Computed values

Si$_{3}$N$_{4}$ (P31c), α-Si3N4-type structure, in tension along [0001], other stresses relaxed by DFT-r2SCAN => distance between the Si-N neighbours that the load stretches most (at 27.5% tensile strain) 2.109 Å, distance between the Si-N neighbours that the load stretches most (at 30% tensile strain) 2.223 Å